Simulation summary

orthorhombic Nb2O5 (niobium pentoxide) (Pmm2, No. 25) (biaxially strained by +4.5% in the (001) plane) was studied in HSE06@PBE, where its calculated band gap equals 3.00 eV. In experiments on unstrained Nb2O5 (phase not stated), the band gap is 3.4 eV (approximate).